{"compound": "Be₂HO₄V", "space_group": "#164", "method": "r2SCAN+rVV10", "calculated Eg [eV]": 0.35}
{"compound": "Fe₂H₆N₂S₃", "space_group": "#155", "method": "r²SCAN", "density [g/cm^3]": 2.08, "energy relative to competing phases [meV atom⁻¹]": 13, "cohesion energy [eV atom⁻¹]": 3.63}
{"compound": "CoFeS₂", "space_group": "#160", "method": "r²SCAN", "ΔEf [eV atom⁻¹]": -0.50}
{"compound": "LaZnSb", "space_group": "P4/nmm", "method": "r²SCAN", "ΔEf [eV atom⁻¹]": -0.69}